DFT results

SCAN+rVV10 gives the W₃Cr (110) surface (Fm-3m, No. 225) (d_slab = 6.5 Å) a calculated band gap E_g of 0.00 eV.
r²SCAN gives Au at the Pd position in PdNiGe (P4/nmm, No. 129) (25% Au doping) a unit cell dimension a of 3.683 Å, a unit-cell parameter c of 6.138 Å, an average nearest-neighbor distance at the 13-coordinate dopant site of 2.871 Å and an atomic volume change ΔΩ/Ω_0 of 2.809 %.
r²SCAN gives the ordered ZnS₀.₂Se₀.₄Te₀.₄ (100) surface (I-4m2, No. 119) (d_slab = 8.2 Å) an ionization potential (IP) of 5.45 eV.
TASK gives a free-standing 2D crystal of TiSn₄S₅Se₅ an ionization potential (IP) of 6.34 eV.
MS-PBEl gives a neutral native Na interstitial in Na₄UO₅ (I4/m, No. 87) (40 atoms per supercell, pure elements as reference) (remark: doubtful: it includes the strain energy of another functional's geometry) a formation energy E_f of 0.92 eV.
optB88-vdW predicts that a neutral Pd vacancy in Sc2PtPd (P4/mmm) (32-atom cell) has a near-Fermi-level density of states (DOS, window half-width ≈ 0.4 eV) of 0.721 states/eV per atom.
HSE predicts that Hf at the Sc position in Sc₂RuBi (P4/mmm, No. 123) (sublattice concentration 1/16) (remark: doubtful: it includes the strain energy of another functional's geometry) has a substitution energy of 0.52 eV.
r²SCAN predicts that Co at the Ni position in VNi₂Al (Fm-3m, No. 225) (sublattice concentration 1/16) (remark: doubtful) has a total spin magnetic moment of the cell of 1.417 μ_B.
GGA-PBEsol predicts that Pd substituting for Mn in PtMn (P4/mmm) (1 in 16) (remark: not the ground state) has a near-Fermi-level density of states (DOS, window half-width ≈ 0.4 eV) of 0.708 states/eV per atom, a spin polarization near E_F of 19.18 %, a total spin magnetic moment of the cell of 63.54 μ_B and a largest local spin magnetic moment μ_spin of 3.800 μ_B.
GGA-PBEsol predicts that NdY₃S₆ (P2₁/m, No. 11) has a net magnetization of 0.30 Bohr magnetons per atom.
r²SCAN gives neutral antisite Te on the Li sublattice in LiNbTe₂ (P6₃/mmc, No. 194) (simulation box of 32 atoms) (remark: doubtful) a total spin magnetic moment of the cell of 1 μ_B and a largest local spin magnetic moment μ_spin of 0.229 μ_B.
r²SCAN+rVV10 gives Ir at the Cd position in cubic cadmium sulphide (F-43m, No. 216) (sublattice concentration 1/16) a total spin magnetic moment of the cell of 3 μ_B and a largest local spin magnetic moment μ_spin of 1.563 μ_B.